Calculated properties

With BEEF-vdW on rev-vdW-DF2 geometries, we obtain for an ordered monolayer of the thiol C11H24S (R-SH → RS* + ½ H2, R = undecyl) on bare Cu(111) (4.55 molecules per nm², 1 per cell) (remark: not checked against measurements; without the metal adatoms that real thiolates bind) a reaction energy per molecule relative to the uncoated surface and gas-phase molecules (negative = favorable) of -1.42 eV.

Calculations on an ordered monolayer of the phosphonic acid C11H25O3P (R-PO(OH)2 → RPO3H* + H*, R = undecyl, H* on a surface anion) on clean anatase TiO<sub>2</sub>(101) surface (areal density 3.45 nm⁻², 2-molecule supercell) with rev-vdW-DF2 (remark: not checked against measurements) yield a reaction energy per molecule relative to the uncoated surface and gas-phase molecules (negative = favorable) of -2.96 eV and a SAM formation energy per area vs the unfunctionalized surface and gas-phase precursor (favorable when negative) of -10.2 eV/nm².